Simulation summary

When RhPdSn (P6_3/mmc, #194) is calculated with r²SCAN, the CIE L* is 76, the CIELAB a* (+ red, − green) is 0.00, the CIELAB b* (+ yellow, − blue) is 4 and the CIELAB chroma C* is 4.